HISS gives NbNiSi₃ (space group Cmmm, #65) (uniaxial strain ε = -0.8% along [001]) a volume per atom of 13.8 Å³/atom.